DFT results

1. pristine CoSi₂(111) terminated by a complete Si–Co–Si triple layer, surface Co atom (bonded to 7 Si, and to Al of the adsorbate; 0.6 Å below the adsorbate-free surface's top heavy atom) beside reacted AlMe2Cl (split into CH3AlCl (on Co and Si) and CH3 (on Si)), 0.91 nm⁻² coverage: PBEsol ΔSCF on r2SCAN+rVV10 geometries (remark: its lab check passed, but had no case like this; other products may be lower) core-level Co 2p3/2 binding-energy shift (relative to the substrate's own line) -0.03 eV
2. bare Co(0001), surface Co atom (bonded to 9 Co, and to N and 3 Si of the adsorbate; level with the adsorbate-free surface's top heavy atom) beside reacted trisilylamine (split into H8NSi3 (on Co) and H (on Co)), coverage 1.19 per nm²: PBEsol ΔSCF on r2SCAN+rVV10 geometries (remark: its lab check passed, but had no case like this; other products may be lower; about the mean of a spin-split line) core-level Co 2p3/2 binding-energy shift (relative to the substrate's own line) -0.02 eV